Computed values

With rigid-ion Morse (force field), we obtain for BaO9Sr2Ti3 (space group No. 65) ((001) plane strained biaxially by +2%) a ΔE vs. the undeformed cell of 6.855 meV per atom and a mean biaxial stress (tension positive) of 4.322 GPa.
With EAM (force field), we obtain for AlNi (space group No. 166) ((0001) plane strained biaxially by +0.8%) a ΔE vs. the undeformed cell of 1.453 meV per atom and a mean biaxial stress (tension positive) of 2.321 GPa.